Pt4CoAl5 (space group P4/mmm, no. 123), +3% shear strain between [001] and [100] / DFT-LDA (remark: doubtful: the run may have ended in a false, metastable or unconverged electronic or spin state) / magnetization M: 0.0 μB/atom
BaAl2Fe2O7 (space group P63/m), at 4.5 GPa / DFT (PBEsol) / magnetization M: 0.8 μB/atom
Ba2CoZnO2S2 (space group P3m1, no. 156) / HSEsol / magnetization M: 0.4 μB/atom
Ni3Ag5 (space group Cmmm, no. 65), spins alternating (100) planes / r2SCAN meta-GGA (remark: doubtful) / magnetization M: 0.0 μB/atom